| formula | symmetry | system | theory | remark | result | measured |
|---|---|---|---|---|---|---|
| CH$_{4}$N$_{2}$Te | P2$_{1}$2$_{1}$2 | under 0.5 GPa | HSE06+D3 | - | theoretical smallest direct gap 2.921 eV | - |
| MoPt2Se5Te | Cm | +1.5% uniaxial strain along [010] | LAK | - | theoretical smallest direct gap 0.258 eV | - |
| Bi4SSeTe4 | Cm | - | GW (G0W0 from r²SCAN) | - | theoretical smallest direct gap 1.066 eV | - |
| C$_{2}$N$_{4}$O$_{4}$Te$_{3}$ | C2/c | under uniaxial strain of +3% in the [100] direction, other dimensions fixed | HSE06+D3 | - | theoretical smallest direct gap 1.347 eV | - |
| In2Al4PSb5 | Cm | -1.2% biaxial strain in the (001) plane | r²SCAN | - | theoretical smallest direct gap 0.733 eV | - |
| ordered Si$_{0.5}$Ge$_{0.5}$ | P3m1 | - | HSE | - | theoretical smallest direct gap 1.491 eV | - |
| YBiO$_{4}$ | I4$_{1}$/amd | biaxially strained by -0.8% in the (001) plane | r²SCAN | - | theoretical smallest direct gap 1.390 eV | - |
| KAuH$_{3}$ | I4/mmm | - | HSEsol | - | theoretical smallest direct gap 2.297 eV; hole mass (harmonic mean over directions) 0.255 m_e | - |
| LiSnCl$_{3}$ | P1 | - | GW (G0W0 from r²SCAN) | - | theoretical smallest direct gap 5.363 eV | - |
| In$_{2}$TiF$_{6}$ | P$\bar{3}$m1 | under uniaxial strain of +0.8% in the [1$\bar{1}$00] direction | N12-SX | - | theoretical smallest direct gap 3.869 eV | - |
| MgScAlTe$_{4}$ | I$\bar{4}$ | - | MS2 | - | theoretical smallest direct gap 1.966 eV | - |
| Ba$_{2}$GaO$_{3}$Br | P4/nmm | - | DD-RSH-CAM | - | theoretical smallest direct gap 4.568 eV | - |
| ordered MgP$_{0.5}$Sb$_{1.5}$ | Cmc2$_{1}$ | - | TPSSh | - | theoretical smallest direct gap 0.876 eV | - |
| RuAsS | P2$_{1}$ | - | TM | - | theoretical smallest direct gap 1.358 eV | - |
| S$_{8}$O | Pca2$_{1}$ | under 6 GPa | HSE06+D3(BJ) | - | theoretical smallest direct gap 2.941 eV | - |
| Sr$_{3}$Sb$_{2}$O$_{8}$ | R$\bar{3}$m | - | mBJ | - | theoretical smallest direct gap 4.728 eV | - |
| C$_{4}$H$_{5}$N$_{3}$O$_{5}$ | P$\bar{1}$ | under 1 GPa | HSE06+D3(BJ) | - | theoretical smallest direct gap 3.644 eV | - |
| PSF$_{3}$ | Pmn2$_{1}$ | under 8 GPa | HSE06+D3 | - | theoretical smallest direct gap 6.332 eV; hole mass (harmonic mean over directions) 1.315 m_e | - |
| HfTiSSe2Te | Pm | +4.5% shear strain between [001] and [010] | HSE06+D3(BJ) | doubtful: the cells may differ in a second way, such as a distortion that only some of them made, so their differences needn't come from the stated change | theoretical smallest direct gap 0.829 eV | - |
| Sr2CdO2I2 | C2/m | - | DSH | - | theoretical smallest direct gap 5.382 eV | - |
| AuInGeS4 | I-4 | on the lattice of AgInGeS4 | B1WC | - | theoretical smallest direct gap 2.070 eV | - |
| ScN | P42/mnm | - | HSE | - | theoretical smallest direct gap 3.425 eV; hole mass (harmonic mean over directions) 1.861 m_e | ScN (rock-salt, Fm-3m): smallest direct gap = 2.1 eV |
| SrLaAgSe3 | C2/m | -1.5% biaxial strain in the (010) plane | PBEsol+D3(BJ) | - | theoretical smallest direct gap 0.966 eV | - |
| ScGa$_{3}$Al$_{3}$N$_{7}$ | Cm | under uniaxial strain of -3% in the [010] direction | GGA-PBEsol | - | theoretical smallest direct gap 2.735 eV | - |